Lu4TcTe2 in I4/mcm | r2SCAN+rVV10 | max. plasma freq. 3.17 eV | ω_p,max/ω_p,mid 3.5
monoclinic Bi6NiBr in C2/m | r2SCAN+rVV10 | max. plasma freq. 3.72 eV | ω_p,max/ω_p,mid 2.8
orthorhombic NiLi2NaGe3 in Cmcm | r2SCAN+rVV10 | max. plasma freq. 4.80 eV | ω_p,max/ω_p,mid 3.3
orthorhombic Ta2PdSe5 in Cmcm | r2SCAN+rVV10 | max. plasma freq. 1.24 eV | ω_p,max/ω_p,mid 2.5
monoclinic Ac3La3B2N7 in Cm | r2SCAN+rVV10 | max. plasma freq. 2.21 eV | ω_p,max/ω_p,mid 3.1
tetragonal PdK2H5 in P4/mmm | r2SCAN+rVV10 | max. plasma freq. 5.18 eV | ω_p,max/ω_p,mid 5.1
hexagonal BaSi3 in P6_3/mmc | r2SCAN+rVV10 | max. plasma freq. 9.40 eV | ω_p,max/ω_p,mid 3.4
Cs2PdSn6 in P-62m | r2SCAN+rVV10 | max. plasma freq. 4.87 eV | ω_p,max/ω_p,mid 4.8
orthorhombic PdCaSb in Pnma | r2SCAN+rVV10 | max. plasma freq. 4.68 eV | ω_p,max/ω_p,mid 1.3
monoclinic tantalum trisulfide in P2_1/m | r2SCAN+rVV10 | max. plasma freq. 8.15 eV | ω_p,max/ω_p,mid 2.4
monoclinic Hf2CuTe6 in Pm | r2SCAN+rVV10 | max. plasma freq. 6.63 eV | ω_p,max/ω_p,mid 8.8
hexagonal SnIrY in P-62m | r2SCAN+rVV10 | max. plasma freq. 4.20 eV | ω_p,max/ω_p,mid 1.5